Calculated properties

At the r²SCAN+rVV10 level, Ca+Ti co-substituted rocksalt GaN (cation-site fractions: 25% Ca, 25% Ti) (relaxed lattice parameters and positions (zero stress), one Ga<sub>24</sub>Ca<sub>12</sub>Ti<sub>12</sub>N<sub>48</sub> SQS, no configurational averaging) shows an effective coordination number of gallium of 4.4, a mean bond distance of Ga to its bonded neighbours of 2.040 Å, an effective coordination number of titanium of 4.8, a mean bond distance of Ti to its bonded neighbours of 2.040 Å, an effective coordination number of calcium of 5.8 and a mean bond distance of Ca to its bonded neighbours of 2.399 Å.

At the RPBE on r²SCAN+rVV10 geometries level, Re single atom on freestanding graphene with a one-hexagon pore whose 6 edge atoms are singly passivated by H (remark: not checked against measurements; a trap on the path costs more to leave; assumes that the spin changes freely) shows a ΔE‡ for passage through the sheet, relative to the landing site of 0.61 eV.